First-principles data

## vapor-phase oxidative addition (OA) step Ru(CH₂CHCHCH₂)(CO)₂ + HCl → RuH(CH₂CHCHCH₂)Cl(CO)₂
CCSD(T)//ωB97X-D3(BJ) results
remark: the same calculation in ωB97M-V missed its lab check on transition metals' reaction enthalpies; a species has a lower, rearranged form; the path may end in a higher isomer of the product
298 K reaction enthalpy: -98.1 kJ mol⁻¹